Calculated properties

SCAN+rVV10 gives Mg2Hg2S3Se (R3m, #160) a computed bandgap of 0.6 eV.
r²SCAN predicts that PbTi2SnO6 (Amm2, #38) ([100] axis strained uniaxially by -1.5%) has a volume of 13 Å³ per atom.
r2SCAN+rVV10 predicts that V3Ti2Se7Te3 (P3m1) has a formation enthalpy of -0.9 eV per atom.
rVV10 gives Pb4H6Cl10Si4 (P-1, #2) ([100] axis strained uniaxially by -2.4%) an energy difference ΔE with respect to the unstrained lattice of 0.857 meV per atom and a σ_uniaxial (tensile > 0) of -0.446 GPa.